DFT results

Calculations on a sheet of Sb2SSe2 (R-3m) (2 layers) with r²SCAN+D3(BJ) yield a cleavage energy of 0.3 J/m2.
Calculations on Hf substituting for Nb in NbMo3 (P4/mmm) (1 in 8) with r²SCAN+SOC yield a density of states within about 0.4 eV of the Fermi level of 0.525 states/eV per atom.
Calculations on the (100) facet of tetragonal Rh2Pt (I4/mmm) (6.8 Å film) with r²SCAN+SOC yield a density of states within about 0.2 eV of the Fermi level of 1.684 states/eV per atom.
Calculations on a bismuth-for-antimony substitution (4-fold site) in orthorhombic LaCu2Sb2 (Cmme) (1 in 12) with r²SCAN yield a lattice constant a of 6.597 Å, a lattice constant b of 6.627 Å, a lattice constant c of 10.12 Å, a mean distance from the doped site to its 4 nearest neighbours of 2.745 Å and a change in volume per atom of 0.732 %.
Calculations on the (110) facet of monoclinic Sr4Mg3Zn2 (C2/m) (4.3 Å film) with r²SCAN+rVV10 yield a work function of 2.5 eV.
With r²SCAN, we obtain for the (100) surface of BaCaCdAs2 (Cmc21) (4.4 Å film) an ionization potential of 2.7 eV.
Calculations on monoclinic Ti8C2N (C2/m) with MACE-MPA-0 (machine-learned potential) yield a shear modulus (Hill average) of 81.12 GPa, a Young's modulus (Hill average) of 207.5 GPa, a Poisson's ratio (Hill average) of 0.279, a longitudinal speed of sound in a polycrystal of 7.551 km/s, a transverse speed of sound in a polycrystal of 4.181 km/s and an elastic Debye temperature of 579.6 K.
Calculations on tetragonal BaMgAsF (P4/nmm) with N12-SX yield a calculated band gap of 2.0 eV.
With GGA-PBEsol, we obtain for the (110) facet of triclinic CsSnS3 (P-1) (7.2 Å film) a surface energy of 0.2 J/m2.
Calculations on orthorhombic Hf2TiPt2NiAl3 (Amm2) with HSE yield a density of states within about 0.4 eV of the Fermi level of 0.268 states/eV per atom, a shear modulus (Hill average) of 86.61 GPa, a Young's modulus (Hill average) of 221.7 GPa, a highest zone-centre vibration of the computed cell of 328.6 cm⁻¹, a Poisson's ratio (Hill average) of 0.280 and a longitudinal speed of sound in a polycrystal of 5.167 km/s.
With HISS, we obtain for rhombohedral NpO2F2 (R-3m) a largest spin moment on one atom of 0.822 μB.
Calculations on a mercury-for-aluminum substitution in orthorhombic LiAlSi2O6 (C222) (1 in 4) with optB88-vdW (remark: doubtful: it includes the strain energy of another functional's geometry) yield a substitution energy of 9.0 eV.